{"compound": "HfZrNi4", "space_group": "F-43m", "system": "neutral Zr vacancy, 24-atom cell, from the pure elements", "method": "optB86b-vdW", "remark": "doubtful: it includes the strain energy of another functional's geometry", "defect formation enthalpy ΔHf [eV]": 0.9}
{"compound": "YFe2GeP", "space_group": "I4mm", "system": "neutral Y monovacancy, vs. pure elements, 25 atoms/cell", "method": "PBEsol", "defect formation enthalpy ΔHf [eV]": 4.6}
{"compound": "Ti4SnC2Se", "space_group": "P-6m2", "system": "neutral Ti-on-Sn antisite, vs. pure elements, 32 atoms/cell", "method": "MACE-MPA-0 (machine-learned potential)", "defect formation enthalpy ΔHf [eV]": 1.0}
{"compound": "Y6In2O", "space_group": "Fm-3m", "system": "neutral In monovacancy, vs. pure elements, 36 atoms/cell", "method": "MACE-MPA-0 (machine-learned potential)", "defect formation enthalpy ΔHf [eV]": 3.3}
{"compound": "InGaB2N4", "space_group": "I-42m", "system": "neutral Ga-on-In antisite, vs. pure elements, 72 atoms/cell", "method": "MS2", "remark": "doubtful: it includes the strain energy of another functional's geometry", "defect formation enthalpy ΔHf [eV]": -2.5}
{"compound": "In2Al6AsSb7", "space_group": "P3m1", "system": "neutral Sb monovacancy (site 5 of 7), vs. pure elements, 48 atoms/cell", "method": "rMS-RPBEl", "remark": "doubtful: it includes the strain energy of another functional's geometry", "defect formation enthalpy ΔHf [eV]": 3.5}
{"compound": "GaAlSb2", "space_group": "P-4m2", "system": "neutral Sb-on-Ga antisite (site 2 of 2), vs. pure elements, 48 atoms/cell", "method": "r²SCAN", "defect formation enthalpy ΔHf [eV]": 2.2}
{"compound": "CuGaSn3O8", "space_group": "Cm", "system": "neutral Cu-on-Sn antisite (site 1 of 2), vs. pure elements, 26 atoms/cell", "method": "PBEsol", "defect formation enthalpy ΔHf [eV]": 3.1}
{"compound": "Ta2WMoN4", "space_group": "P3m1", "system": "neutral Ta monovacancy (site 2 of 2), vs. pure elements, 32 atoms/cell", "method": "PBEsol", "defect formation enthalpy ΔHf [eV]": 1.3}
{"compound": "RbKCaH4", "space_group": "I4mm", "system": "neutral H monovacancy (site 3 of 3), vs. pure elements, 35 atoms/cell", "method": "SCAN+rVV10", "remark": "doubtful: it includes the strain energy of another functional's geometry", "defect formation enthalpy ΔHf [eV]": 1.4}
{"compound": "Hf4ZrSSe9", "space_group": "P3m1", "system": "neutral H interstitial, 45-atom cell, from the pure elements", "method": "r2SCAN+D3(BJ)-ATM", "remark": "doubtful: it includes the strain energy of another functional's geometry", "defect formation enthalpy ΔHf [eV]": 1.2}
{"compound": "MgRh4Zn2Ge", "space_group": "P4/mmm", "system": "neutral Ge vacancy, 32-atom cell, from the pure elements", "method": "r²SCAN", "defect formation enthalpy ΔHf [eV]": 3.9}